Computed values

Ga₂AlBi₃ (#119), (100) surface, 4.5 Å thick film by MACE-MPA-0 (machine-learned potential) → surface energy 0.30 J/m²
WMo₂ (#69), (001) surface, 6.7 Å thick film by PBEsol → surface energy 3.24 J/m²
Ni₂In₃ (#164), (10-10) surface, 7.5 Å thick film by PBEsol → surface energy 1.45 J/m²
Al₂CTe (#160), (11-20) surface, 5.4 Å thick film by PBE (remark: doubtful: it includes the strain energy of another functional's geometry) → surface energy 0.65 J/m²
ordered Hg₀.₅Zn₀.₅S (#160), (11-20) surface, 4.0 Å thick film by PBE → surface energy 0.28 J/m²
Co (#225), (001) surface, 3.5 Å thick film by MEAM (force field) → surface energy 2.04 J/m² [experiment: Co (Fm-3m): mean surface energy = 1.95 J/m² (solid-vapour, near melting point)]
TiO (#189), (10-10) surface, 11.4 Å thick film by PBE (remark: doubtful: it includes the strain energy of another functional's geometry) → surface energy 2.13 J/m²
PdAuSn₂ (#164), (11-20) surface, 6.2 Å thick film by PBE (remark: doubtful: it includes the strain energy of another functional's geometry) → surface energy 0.88 J/m²
lautite (CuAsS), (010) surface, 7.7 Å thick film by vdW-DF-C09 (remark: doubtful: it includes the strain energy of another functional's geometry) → surface energy 0.69 J/m²
NiGe (#166), (11-20) surface, 7.0 Å thick film by SevenNet-0 (machine-learned potential) → surface energy 0.70 J/m²
AgAsO2 (C2), (001) surface, 12.6 Å film by SevenNet-l3i5+D3(BJ) (machine-learned potential) → surface energy 0.50 J/m²
MnTe (P63/mmc), (11-20) surface, 4.2 Å film by PBE (remark: not the ground state) → surface energy 0.20 J/m²
wurtzite MgSe, (11-20) surface, 10.5 Å thick film by PBEsol → surface energy 0.47 J/m²
B₃N₂P (#8), (010) surface, 6.7 Å thick film by MACE-MPA-0 (machine-learned potential) (remark: doubtful) → surface energy 1.73 J/m²
BaTe3 (P-421m), (100) surface, 15.8 Å film by r²SCAN+rVV10 (remark: doubtful: it includes the strain energy of another functional's geometry) → surface energy 0.39 J/m²
MnFe (#123), (110) surface, 8.6 Å thick film by PBEsol (remark: doubtful) → surface energy 3.87 J/m²
CuZnSTe (#160), (11-20) surface, 3.8 Å thick film by PBEsol → surface energy 0.43 J/m²
CsCl-type LiAg, (110) surface, 6.7 Å thick film by PET-MAD-S 1.6 (machine-learned potential) → surface energy 0.66 J/m²
delta-WN, (11-20) surface, 8.5 Å thick film by PBEsol → surface energy 2.06 J/m²
ordered CdSe₀.₅Te₀.₅ (#31), (100) surface, 8.9 Å thick film by PET-OMat-S (machine-learned potential) → surface energy 0.17 J/m²
Fe₂CoNi (#123), (110) surface, 6.8 Å thick film by vdW-DF-C09 (remark: doubtful: it includes the strain energy of another functional's geometry) → surface energy 3.27 J/m²
YCo₂Ge₂ (#139), (100) surface, 5.9 Å thick film by PET-OMat-S (machine-learned potential) → surface energy 1.70 J/m²
CsCl-type MnV, (110) surface, 8.0 Å thick film by PBEsol (remark: doubtful) → surface energy 3.45 J/m²
C11b Hf₂Cu, (100) surface, 6.3 Å thick film by PBE (remark: doubtful: it includes the strain energy of another functional's geometry) → surface energy 2.05 J/m²